Simulation summary

| formula | case | method | remark | vacuum level (VL) shift due to the adsorbate, referenced to the adsorbate-free surface [eV] |
|---|---|---|---|---|
| amorphous HfO2 with 6.7 OH groups/nm² | intact adsorbed tBuOH, areal coverage of 0.84 per square nanometer | r2SCAN on r2SCAN+rVV10 geometries | one small patch, and a learned potential made the glass | -0.42 |
| bare zinc-blende ZnS(110) | intact adsorbed MeOH, areal coverage of 0.82 per square nanometer | r2SCAN on r2SCAN+rVV10 geometries | - | -0.54 |
| hydroxylated (0001) surface of wurtzite ZnO with 5.6 bridging OH groups per nm² | intact adsorbed N2H4, areal coverage of 0.92 per square nanometer | r2SCAN on r2SCAN+rVV10 geometries | the slab has an unscreened polarization field; a bond of the surface opens | 0.28 |
| OH-terminated α-Al2O3(0001) with terminal and bridging OH densities of 5.1 and 5.1 nm⁻², respectively | intact adsorbed HfCl4, areal coverage of 0.73 per square nanometer | r2SCAN on r2SCAN+rVV10 geometries | a bond of the surface opens | 0.10 |
| α-cristobalite SiO2(101) slab with single (Q3) silanols at a coverage of 4.9 nm⁻² | intact adsorbed SiMe(OMe)3, areal coverage of 0.61 per square nanometer | r2SCAN on r2SCAN+rVV10 geometries | - | -0.89 |
| hydroxylated monoclinic ZrO2(-111), with 4.5 bridging OH per nm² | adsorbed product of the step O-Zr(C5H5)(NMe2)2* → O-ZrH(C5H5)(NMe2)* + MeN=CH2 (earlier: ZrCp(NMe2)3 binds at O-H and loses NMe2 as HNMe2), coverage 0.75 per nm² | r2SCAN on r2SCAN+rVV10 geometries | the product may have lower forms | -0.07 |
| bare β-Si3N4(10-10) | intact adsorbed Hf(NMe2)4, coverage 0.76 per nm² | r2SCAN on r2SCAN+rVV10 geometries | at best metastable, as a reacted form is lower; a bond of the surface opens | -2.36 |